formula, symmetry, case, functional, remark, formation enthalpy [eV]
rhombohedral GaInMgO4, R3m, "point defect O_i⁰, 28-atom simulation cell, with respect to the elemental phases", PBEsol, -, 1.64
hexagonal CaMg14Nb, P-6m2, "point defect Mg_i⁰, 48-atom simulation cell, with respect to the elemental phases", r2SCAN, doubtful: it includes the strain energy of another functional's geometry, 1.64
tetragonal ordered Hf0.25Zr0.75O2, I-42m, "point defect Zr_i⁰, 24-atom simulation cell, with respect to the elemental phases", PBEsol, doubtful: it includes the strain energy of another functional's geometry, 1.99
monoclinic Ba3P4, Cc, "point defect H_i⁰, supercell of 28 atoms, under phosphorus-rich conditions", LAK, doubtful: it includes the strain energy of another functional's geometry, 0.82
rhombohedral ordered Ge2.5Si0.5N4, R-3m, "point defect V_N⁰ (next to 4 Ge), 28-atom simulation cell, with respect to the elemental phases", PBEsol, -, 2.83
cubic CHf4N3, Pm-3m, "point defect V_Hf⁰ (next to 2 C and 4 N), 32-atom simulation cell, with respect to the elemental phases", PET-OMat-S (machine-learned potential), -, 3.55
Sc3Al2N5, R-3m, "neutral Sc vacancy (site 2 of 2), 40-atom cell, from the pure elements", PET-OMat-S+D3(BJ) (machine-learned potential), -, 9.23
rhombohedral GeSb2Se2Te2, R3m, "point defect Ge_Sb⁰ (next to 3 Sb and 3 Te), 28-atom simulation cell, with respect to the elemental phases", LDA, doubtful: it includes the strain energy of another functional's geometry, 0.35
trigonal Hg6S3Se2Te, P3m1, "point defect V_Hg⁰ (site 5 of 6), 36-atom simulation cell, with respect to the elemental phases", PBE+D4, doubtful: it includes the strain energy of another functional's geometry, 2.36
trigonal ordered MoSe0.5Te1.5, P3m1, "point defect Se_Mo⁰ (next to 3 Se and 3 Te), 24-atom simulation cell, with respect to the elemental phases", PBE, doubtful: it includes the strain energy of another functional's geometry, 4.12
NaScHgCd, P4mm, "neutral Na-on-Cd antisite, 32-atom cell, from the pure elements", PET-MAD-S 1.6 (machine-learned potential), -, 0.69
monoclinic O2Zr, P2_1/c, "point defect V_O⁰ (3-fold site), supercell of 24 atoms, under oxygen-rich conditions", SevenNet-0 (machine-learned potential), -, 6.14
Al4Se3S, P3m1, "neutral Al vacancy (site 3 of 4), 32-atom cell, from the pure elements", r2SCAN+rVV10, doubtful: it includes the strain energy of another functional's geometry, 2.87
rhombohedral AlGaO3, R3c, "point defect Al_Ga⁰, 40-atom simulation cell, with respect to the elemental phases", PBE+D3(BJ), doubtful: it includes the strain energy of another functional's geometry, -2.96
trigonal ordered Cd0.5Hg0.5Te, P3m1, "point defect V_Te⁰ (next to 1 Cd and 3 Hg), 36-atom simulation cell, with respect to the elemental phases", PBEsol, -, 2.13
monoclinic MgO4Sn3, P2_1/m, "point defect V_Sn⁰ (site 3 of 3), 32-atom simulation cell, with respect to the elemental phases", PBE+D3(BJ), -, 2.02
trigonal HfSeTe, P3m1, "point defect V_Hf⁰, 27-atom simulation cell, with respect to the elemental phases", PET-OMat-S (machine-learned potential), doubtful: it includes the strain energy of another functional's geometry, 4.55
delafossite LaCuO2, R-3m, "neutral Cu vacancy, 32-atom cell, from the pure elements", MACE-MPA-0 (machine-learned potential), -, 0.67
monoclinic ordered PbHf0.2Ti0.8O3, Cm, "point defect Ti_Pb⁰ (site 2 of 5), 25-atom simulation cell, with respect to the elemental phases", r2SCAN, -, -1.55
monoclinic ordered Sn0.25Si0.25Ge0.5, Pm, "point defect V_Sn⁰ (site 1 of 3), 24-atom simulation cell, with respect to the elemental phases", PW91, doubtful: it includes the strain energy of another functional's geometry, 1.63
monoclinic NbSi4W, C2/m, "point defect W_Nb⁰, 36-atom simulation cell, with respect to the elemental phases", r2SCAN, doubtful: it includes the strain energy of another functional's geometry, 0.48
hexagonal BiO2SSc, P-6m2, "point defect V_O⁰ (4-fold site), 30-atom simulation cell, with respect to the elemental phases", LAK, doubtful: it includes the strain energy of another functional's geometry, 3.87
α-MoSi2, -, "point defect C_i⁰, supercell of 27 atoms, under silicon-rich conditions", LDA, doubtful: it includes the strain energy of another functional's geometry, 4.25
defect chalcopyrite Ga2HgSe4, I-4, "point defect Se_Ga⁰ (site 2 of 2), 35-atom simulation cell, with respect to the elemental phases", r2SCAN+D4, doubtful: it includes the strain energy of another functional's geometry, 3.55
trigonal Al3As2In3Sb4, P3m1, "point defect V_Al⁰ (site 2 of 3), 48-atom simulation cell, with respect to the elemental phases", r2SCAN, -, 2.99
enargite-type Cu3PSe4, -, "point defect V_P⁰, 32-atom simulation cell, with respect to the elemental phases", PBE, doubtful: it includes the strain energy of another functional's geometry, 1.26
GaAlN2, P3m1, "neutral N vacancy (next to 3 Al and 1 Ga), 36-atom cell, from the pure elements", PBEsol, -, 5.50
orthorhombic ordered WGe0.5Si1.5, Cmmm, "point defect H_i⁰, 24-atom simulation cell, with respect to the elemental phases", PBEsol, -, 1.23
monoclinic ordered Si0.5Ge0.5, Cm, "point defect Si_Ge⁰ (site 3 of 5), supercell of 30 atoms, under germanium-rich conditions", PBE, -, -0.05
monoclinic ordered Sn0.4Si0.6C, Cm, "point defect Si_Sn⁰ (site 1 of 2), 30-atom simulation cell, with respect to the elemental phases", PBEsol+D3, doubtful: it includes the strain energy of another functional's geometry, -2.00
AuInO2, R-3m, "neutral Au-on-In antisite, 28-atom cell, from the pure elements", r2SCAN, -, 5.61
PbCdPF, P4/nmm, "neutral Pb-on-P antisite, 32-atom cell, from the pure elements", LDA, doubtful: it includes the strain energy of another functional's geometry, 0.89